Computed values

1. Pb2LaNbO6 (C2/m): HSE06 avg. NN distance at the Pb site (5 neighbors) 2.585 angstrom